First-principles data

- MoRu5Co (P3m1), Cu-for-Ru substitution (Cu(Ru)) (site 4 of 10), with 10% copper: hybrid DFT (HSE06) density of states N(E) averaged over approximately EF ± 0.4 eV 0.658 states/eV per atom, maximum site-projected spin moment 2.261 μ_B